Computed values

compound  system  functional  remark  Gibbs free energy at 25 °C of the upper point relative to the lower point (points taken from the ωB97M-V barrier) [kJ mol⁻¹]
Si–C bond cleavage in the SiC or SiCO cluster model Si(CH2SiH3)F2-CH2SiH3 by OH⁻ in aqueous solution  3 further explicit waters, etchant at 1 mol/L, associative path  B3LYP-D4/C-PCM  this method missed its lab check  127.2